Calculated properties

B3P2As [Pmm2], under an applied pressure of 4 GPa by DFT-PBEsol (remark: doubtful) → static permittivity 9.7
PdCu2Sn4 [C2/m] by DFT (r2SCAN) → density of states within about 0.2 eV of the Fermi level 0.325 states/eV per atom